We ran HSE06 on orthorhombic Ru2MoTaSi2 (Pmm2, No. 25) ((2,2) superlattice) (remark: doubtful: it includes the strain energy of another functional's geometry) and found that its energy of formation is -0.5 eV per atom.
We ran GGA-PBEsol on monoclinic Mg4Cd2S2Te3Se (Cm, No. 8) and found that its energy of formation is -0.9 eV per atom.
We ran RPA@r²SCAN on rhombohedral ordered ScTe0.5Se0.5 (R3m, No. 160) and found that its energy of formation is -1.5 eV per atom.
When tetragonal aluminum monoselenide (I4/mmm, No. 139) is calculated with GGA-PBEsol, the energy of formation is -0.6 eV per atom.
When rhombohedral ZnAsP (R3m, No. 160) is calculated with GGA-PBEsol, the energy of formation is 0.1 eV per atom.
When cubic RhCoNb6 (Pm-3, No. 200) ((1,1) superlattice) is calculated with SevenNet-0 (machine-learned potential), the energy of formation is -0.1 eV per atom.
We ran WC on tetragonal IrRu2Hf3 (P4/mmm, No. 123) (remark: doubtful: it includes the strain energy of another functional's geometry) and found that its energy of formation is -0.8 eV per atom.
When tetragonal ordered CaPd2Sn0.5Ge0.5Si (P4mm, No. 99) ((1,1) superlattice) is calculated with r²SCAN, the energy of formation is -0.8 eV per atom.
We ran PET-OMat-S (machine-learned potential) on monoclinic GaNi4Sr2Ge (P21/m, No. 11) ((2,2) superlattice) and found that its energy of formation is -0.4 eV per atom.
When BaCaO4 (Cmmm) (1 + 1 superlattice) is calculated with GGA-PBEsol, the energy of formation is -1.8 eV per atom.
We ran SCAN on orthorhombic GaAlMgSe4 (P222, No. 16) ((1,1) superlattice) (remark: doubtful: it includes the strain energy of another functional's geometry) and found that its energy of formation is -1.0 eV per atom.
When rhombohedral SnZnTe2 (R-3m, No. 166) ((1,1) superlattice) is calculated with r²SCAN, the energy of formation is -0.2 eV per atom.
When Zr3Sn (P63/mmc) is calculated with optB88-vdW (remark: doubtful: it includes the strain energy of another functional's geometry), the energy of formation is -0.3 eV per atom.
When monoclinic InAuPd3 (C2/c, No. 15) is calculated with MACE-MPA-0 (machine-learned potential), the energy of formation is -0.4 eV per atom.
When tetragonal Ga4YNdSb2 (P4/mmm, No. 123) ((2,2) superlattice) is calculated with SevenNet-l3i5 (machine-learned potential), the energy of formation is -0.5 eV per atom.
We ran RPA@r²SCAN on tetragonal CdTi (P4/nmm, No. 129) and found that its energy of formation is -0.1 eV per atom.
When Zr4Co3Ga (P4/mmm) is calculated with MACE-MPA-0 (machine-learned potential), the energy of formation is -0.3 eV per atom.
When monoclinic ordered Ba0.25Sr0.5Ca0.25Ir (Pm, No. 6) ((2,2) superlattice) is calculated with PET-OMAD-S (machine-learned potential), the energy of formation is -0.2 eV per atom.
We ran BEEF-vdW on orthorhombic RhZr (Cmmm, No. 65) and found that its energy of formation is -0.8 eV per atom.
When trigonal Y2H2ClI3 (P3m1, No. 156) is calculated with optB88-vdW (remark: doubtful: it includes the strain energy of another functional's geometry), the energy of formation is -1.7 eV per atom.
We ran r²SCAN+rVV10 on tetragonal ordered Os4Al0.5Ga0.5 (P4/m, No. 83) ((1,1) superlattice) (remark: doubtful: it includes the strain energy of another functional's geometry) and found that its energy of formation is 0.1 eV per atom.
We ran mBEEF on hexagonal GaPt2V (P63/mmc, No. 194) (remark: doubtful: it includes the strain energy of another functional's geometry) and found that its energy of formation is -0.6 eV per atom.
We ran vdW-DF-C09 on tetragonal ZnPbSbF (P4/nmm, No. 129) and found that its energy of formation is -0.9 eV per atom.
When ZnPbBi2 (P4/mmm) is calculated with MS-B86bl (remark: doubtful: it includes the strain energy of another functional's geometry), the energy of formation is 0.1 eV per atom.
When orthorhombic Au5Ti (Cmmm, No. 65) is calculated with MS0 (remark: doubtful: it includes the strain energy of another functional's geometry), the energy of formation is -0.3 eV per atom.
When orthorhombic CuCaBaLiO4 (Pmmm, No. 47) ((1,1) superlattice) is calculated with HSE06, the energy of formation is -1.9 eV per atom.
We ran GGA-PBEsol on orthorhombic Pd2Ni2Si (Cmm2, No. 35) ((2,2) superlattice) and found that its energy of formation is -0.3 eV per atom.
We ran GGA-PBEsol on tetragonal ordered InSe0.5S0.5 (P4/nmm, No. 129) ((4,4) superlattice) and found that its energy of formation is -0.4 eV per atom.
When trigonal Ag2YbLiSbP (P-3m1, No. 164) ((2,2) superlattice) is calculated with GGA-PBEsol, the energy of formation is -0.5 eV per atom.
We ran GGA-PBEsol on monoclinic BiSbNb2O8 (Cm, No. 8) ((1,1) superlattice) and found that its energy of formation is -2.2 eV per atom.
We ran SevenNet-0+D3(BJ) (machine-learned potential) on rhombohedral SnHfZn2O6 (R3, No. 146) ((1,1) superlattice) and found that its energy of formation is -2.2 eV per atom.
We ran GGA-PBEsol on Mg4Co2Zn3Cd3 (R-3m) (2 + 2 superlattice) and found that its energy of formation is 0.0 eV per atom.